Simulation summary

## amorphous InGaZnO4 of low density (4.75 g/cm³), In atom (neighbours O at 2.05, 2.06, 2.08, 2.15 and 2.24 Å; nearest metal Ga at 2.78 Å), defect-free, quenched sample 5
LAK ΔSCF on r2SCAN geometries results
remark: not checked against measurements; a learned potential made the glass
core-level In 3d binding-energy shift (relative to its element's mean in the defect-free film): 0.14 eV